- Ti2CrMnIr2Al2 (space group No. 115): DFT (r2SCAN) bulk modulus divided by modulus of rigidity 1.56, P-wave velocity VP 6.25 km/s, shear-wave speed cs 3.67 km/s, mean sound speed 4.07 km/s, T_Debye 505 K, minimum lattice thermal conductivity 1.3 W/m·K
- Mo3Mn (space group No. 223): DFT (r2SCAN) R(450 nm) 62 %, R(550 nm) 64 %, R(633 nm) 67 %, R(650 nm) 67 %